Simulation summary

Compound & Space group & Case & observed & Functional & Result \\
\hline
Ti3V2Os3 & R-3m & - & - & OFR2 & largest atom-resolved magnetic moment 0.86 μ_B; net magnetization 0.00 T; magnitude of the spin polarization at the Fermi level 0.00 %; ferromagnetic stabilization energy relative to the lowest competing magnetic order -106 meV per magnetic atom \\
B2O3 & Cc & - & B2O3 (phase not stated): band gap = 9.0 eV & r²SCAN & calculated energy gap 7.54 eV \\
Ni2VGa & Fm-3m & double counting: fixed, bands: r2scan, kelvin: 600 & - & r2SCAN+DMFT at 600 K with a fixed double counting, paramagnetic & DMFT gap in the paramagnetic phase 0.0 eV; DMFT mass enhancement 1.35; electronic specific heat coefficient γ per formula unit from dynamical mean-field theory 7.9 mJ/(mol K²); max. long-lived local moment mz (DMFT, PM phase) 0.27 μ_B; largest equal-time local moment ⟨m_z²⟩^(1/2) from dynamical mean-field theory (DMFT) 1.83 μ_B \\
Mo2O2BrCl5 & P2_1 & - & - & r2SCAN+U+rVV10 & largest atom-resolved magnetic moment 0.42 μ_B; net magnetization 0.00 T; ferromagnetic stabilization energy relative to the lowest competing magnetic order -1 meV per magnetic atom \\